According to r²SCANh, Na₂InYIBr₅ (P1, no. 1) has a theoretical band gap of 3.98 eV.